Y atom adsorbed on divacancy-defective free-standing graphene, where it lands, in a periodic sheet of 70 atoms | r²SCAN+rVV10 | Φ (atom side) 3.45 eV
bare molybdenum(110), full inhibitor layer of trimethoxy(propyl)silane (bound by Si(nPr)(OMe)3 → SiC5H13O2* + CH2O* + ½ H2), 1.54 nm² cell, 2.0 molecules per nm² | r²SCAN+rVV10 (remark: the first product reacted further) | workfunction 2.99 eV